Simulation summary

rhombohedral CaPd2NiGa4 intermetallic (R-3m, rhombohedral), substitutional Co on the Pd site (CoPd), substituted fraction x = 1/8 by vdW-DF2 → density of states within about 0.4 eV of the Fermi level 0.417 states/eV per atom
RuRh3, (100) film, about 8 Å thick by PBEsol → density of states within about 0.2 eV of the Fermi level 1.685 states/eV per atom
La2NiS (Cmcm), neutral S interstitial, 32-atom cell by r2SCAN → density of states within about 0.4 eV of the Fermi level 0.665 states/eV per atom
Y3Sc7, (100) film, about 8 Å thick ({110} on the underlying cubic axes) by PBEsol → work function 3.12 eV